formula	system	functional	remark	shortest C–Ir bond length between adsorbate and surface [Å]	internal C-H bond length of the adsorbate [Å]
CH₂ on I/Ir(111) at an I precoverage of 5.8 atoms/nm²	surface cell area 1.03 nm²	rev-vdW-DF2	an adsorbed state may be short-lived	2.06	1.10